Computed values

crystal, symmetry, functional, remark, result
AgLaNiP2, "P4/nmm, tetragonal", DFT-r2SCAN, -, interband ε2 (3 eV) 13; interband ε2 (5 eV) 8.7
B6Co21In2, "Fm-3m, cubic", DFT-r2SCAN, -, elastic constant (C11) 271 GPa; elastic constant (C12) 168 GPa; elastic constant (C44) 88.9 GPa
AgCuMg3PdY3, "P-6, hexagonal", DFT-r2SCAN, -, elastic constant (C11) 89.5 GPa; elastic constant (C12) 43.8 GPa; elastic constant (C13) 61.3 GPa; elastic constant (C33) 81.6 GPa; elastic constant (C44) 33.9 GPa
CGaTaV, "P6_3mc, hexagonal", DFT-r2SCAN, "metallic, and in good metals electrons carry most of the heat", bulk over shear modulus 1.60; longitudinal sound speed 6.00 km/s; transverse sound speed 3.51 km/s; mean sound speed 3.89 km/s; Debye temperature 492 K; minimum lattice thermal conductivity 1.3 W/(m K)
AcPO4, P21/c, r2SCAN shifted to the HSE06 gap, -, onset of direct absorption at 1 per μm 8.26 eV; calculated onset above band gap 0.78 eV; onset of direct absorption at 10 per μm 8.57 eV; direct absorption at 589 nm 0.00 per μm; efficiency of an ideal solar cell 0.5 μm thick by direct absorption 0.0 %
ErLi3Se6Tb2, "C2/m, monoclinic", r2SCAN shifted to the HSE06 gap, 4f levels left out, calculated onset above band gap 1.15 eV; onset of direct absorption at 10 per μm 3.55 eV; direct absorption at 589 nm 0.00 per μm; efficiency of an ideal solar cell 0.5 μm thick by direct absorption 0.9 %
FI3Pu2, "C2/m, monoclinic", r2SCAN+rVV10, -, calculated least direct gap 0.07 eV; calculated band gap with spin-orbit coupling 0.00 eV
YAu2Zn, R-3m, DFT-r2SCAN, -, absorption of a small sphere in water (400 to 700 nm) 31 μm²/μm³; absorption of a small sphere in water (700 to 1350 nm) 3.9 μm²/μm³
F6NaNp, "Fm-3m, cubic", DFT-HSE06, -, calculated least direct gap 3.50 eV
BaCaZnSn, F-43m, DFT-r2SCAN, -, mean Bader charge (Ba) 1.11 e; mean Bader charge (Ca) 1.36 e; mean Bader charge (Zn) -0.66 e; mean Bader charge (Sn) -1.81 e
hexagonal WC, P-6m2, DFT-r2SCAN, -, interband ε2 (0.5 eV) 3.3; interband ε2 (0.75 eV) 3.7; interband ε2 (1 eV) 4.7; interband ε2 (1.25 eV) 7.4; interband ε2 (1.5 eV) 9.1; interband ε2 (2 eV) 10
C16H12F2N2O, "P-1, triclinic", r2SCAN+rVV10, -, energy above hull 294 meV/atom; cohesive energy 5.19 eV/atom; density 1.53 g/cm³
AlAu2Hf2, "Cmmm, orthorhombic", DFT-r2SCAN, -, mean Bader basin volume (Hf) 16.0 Å³; mean Bader basin volume (Au) 23.0 Å³; mean Bader basin volume (Al) 15.0 Å³
Ir5Zr3, "Cmmm, orthorhombic", DFT-r2SCAN, -, volume 16.7 Å³/atom
AgIn2Mg8, "P4/mmm, tetragonal", DFT-r2SCAN, -, nearest neighbours (Mg–Ag) 2.78 Å; nearest neighbours (Mg–In) 3.12 Å; nearest neighbours (Mg–Mg) 3.12 Å
AlCoLa, "P2_1/c, monoclinic", DFT-r2SCAN, -, reflectance (450 nm) 48 %; reflectance (550 nm) 48 %; reflectance (633 nm) 49 %; reflectance (650 nm) 49 %